DFT results

At the DFT-LDA level, Al-doped polar orthorhombic Hf₀.₂₅Zr₀.₇₅O₂ (Pca2₁) with Al on 12.5% of cation sites and charge-compensating vacancies on 3.12% of O sites (zero stress, single Zr₂₁Hf₇Al₄O₆₂ SQS, single domain, axis 1 ∥ long axis, axis 3 ∥ P (fluorite reference)) (remark: not checked against measurements; a more distorted form of the stress-free polar phase is lower) shows an elastic stiffness C11 of 327 GPa, an elastic stiffness C22 of 374 GPa, an elastic stiffness C33 of 360 GPa, an elastic stiffness C23 of 132 GPa, an elastic stiffness C13 of 113 GPa and an elastic stiffness C12 of 142 GPa.

According to r2SCAN+rVV10, Ba-doped polar orthorhombic Hf₀.₂₅Zr₀.₇₅O₂ (Pca2₁) with Ba on 3.12% of cation sites and charge-compensating vacancies on 1.56% of O sites (zero stress, single Zr₂₄Hf₇BaO₆₃ SQS, single domain, axis 1 ∥ long axis, axis 3 ∥ P (fluorite reference)) (remark: not checked against measurements) has an elastic stiffness C11 of 363 GPa, an elastic stiffness C22 of 356 GPa, an elastic stiffness C33 of 357 GPa, an elastic stiffness C23 of 116 GPa, an elastic stiffness C13 of 106 GPa and an elastic stiffness C12 of 136 GPa.

According to r2SCAN+rVV10, Al,Sc-codoped polar orthorhombic (Pca2_1) HfO₂ with Al on 3.12% and Sc on 3.12% of the cation sites and compensating vacancies on 1.56% of the O sites (zero stress, single Hf₃₀AlScO₆₃ SQS, single domain, axis 1 ∥ long axis, axis 3 ∥ P (fluorite reference)) (remark: not checked against measurements) has an elastic stiffness C11 of 379 GPa, an elastic stiffness C22 of 399 GPa, an elastic stiffness C33 of 380 GPa, an elastic stiffness C23 of 129 GPa, an elastic stiffness C13 of 111 GPa and an elastic stiffness C12 of 148 GPa.

At the r2SCAN+rVV10 level, wurtzite GaN:Ca (18.8% of cation sites) with compensating N vacancies (6.25% of N sites) (single-domain, fully relaxed Ga₃₉Ca₉N₄₅ supercell, one special quasi-random structure) (remark: not checked against measurements) shows an elastic stiffness C11 of 234 GPa, an elastic stiffness C12 of 105 GPa, an elastic stiffness C13 of 85 GPa, an elastic stiffness C33 of 239 GPa and an elastic stiffness C44 of 63 GPa.

According to DFT (r2SCAN), chromium-doped wurtzite GaN (8.33% of cation sites) (single-domain, fully relaxed Ga₄₄Cr₄N₄₈ supercell, one special quasi-random structure) (remark: not checked against measurements; the gap is narrow, which makes responses unsure) has an elastic stiffness C11 of 325 GPa, an elastic stiffness C12 of 156 GPa, an elastic stiffness C13 of 103 GPa, an elastic stiffness C33 of 374 GPa and an elastic stiffness C44 of 81 GPa.

At the DFT-LDA level, polar orthorhombic (Pca21) Hf₀.₇₅Zr₀.₂₅O₂ with Ti on 6.25% of the cation sites (zero stress, single Hf₂₃Zr₇Ti₂O₆₄ SQS, single domain, axis 1 ∥ long axis, axis 3 ∥ P (fluorite reference)) (remark: not checked against measurements) shows an elastic stiffness C11 of 409 GPa, an elastic stiffness C22 of 409 GPa, an elastic stiffness C33 of 392 GPa, an elastic stiffness C23 of 135 GPa, an elastic stiffness C13 of 125 GPa and an elastic stiffness C12 of 162 GPa.

At the hybrid DFT (HSE06) level, Li-doped polar orthorhombic Hf₀.₅Zr₀.₅O₂ (Pca2₁) with Li on 6.25% of cation sites and charge-compensating vacancies on 4.69% of O sites (zero stress, single Hf₁₅Zr₁₅Li₂O₆₁ SQS, single domain, axis 1 ∥ long axis, axis 3 ∥ P (fluorite reference)) (remark: not checked against measurements; the polar phase is strongly distorted) shows an elastic stiffness C11 of 278 GPa, an elastic stiffness C22 of 379 GPa, an elastic stiffness C33 of 390 GPa, an elastic stiffness C23 of 125 GPa, an elastic stiffness C13 of 86 GPa and an elastic stiffness C12 of 117 GPa.

According to DFT-LDA, polar orthorhombic (Pca21) ZrO2 with Ho on 12.5% of the cation sites and compensating vacancies on 3.12% of the O sites (stress-free, one quasi-random Zr28Ho4O62 cell, single domain, axis 1 the long one and 3 along the polarization as counted from fluorite) (remark: not checked against measurements; a more distorted form of the stress-free polar phase is lower) has an elastic stiffness C11 of 343 GPa, an elastic stiffness C22 of 374 GPa, an elastic stiffness C33 of 383 GPa, an elastic stiffness C23 of 142 GPa, an elastic stiffness C13 of 135 GPa and an elastic stiffness C12 of 159 GPa.

At the DFT (r2SCAN) level, La-doped polar orthorhombic HfO₂ (Pca2₁) with La on 6.25% of cation sites and charge-compensating vacancies on 1.56% of O sites (coherently strained (001) film, 0% biaxial, disorder represented by one Hf₃₀La₂O₆₃ quasirandom cell, single ferroelectric domain, 1-axis long, 3-axis parallel to the fluorite-referenced polarization) (remark: not checked against measurements) shows an elastic stiffness C11 of 343 GPa, an elastic stiffness C22 of 374 GPa, an elastic stiffness C33 of 379 GPa, an elastic stiffness C23 of 126 GPa, an elastic stiffness C13 of 104 GPa and an elastic stiffness C12 of 132 GPa.

At the DFT (PBEsol) level, Y,Ge-codoped polar orthorhombic (Pca2_1) HfO₂ with Y on 12.5% and Ge on 6.25% of the cation sites and compensating vacancies on 3.12% of the O sites (zero stress, single Hf₂₆Y₄Ge₂O₆₂ SQS, single domain, axis 1 ∥ long axis, axis 3 ∥ P (fluorite reference)) (remark: not checked against measurements) shows an elastic stiffness C11 of 322 GPa, an elastic stiffness C22 of 359 GPa, an elastic stiffness C33 of 345 GPa, an elastic stiffness C23 of 116 GPa, an elastic stiffness C13 of 96 GPa and an elastic stiffness C12 of 124 GPa.

At the r2SCAN+rVV10 level, polar orthorhombic (Pca21) Hf0.5Zr0.5O2 with Al on 3.12% of the cation sites and P on 3.12% of the cation sites (stress-free, one quasi-random Hf15Zr15AlPO64 cell, single domain, axis 1 the long one and 3 along the polarization as counted from fluorite) (remark: not checked against measurements) shows an elastic stiffness C11 of 322 GPa, an elastic stiffness C22 of 377 GPa, an elastic stiffness C33 of 386 GPa, an elastic stiffness C23 of 130 GPa, an elastic stiffness C13 of 106 GPa and an elastic stiffness C12 of 125 GPa.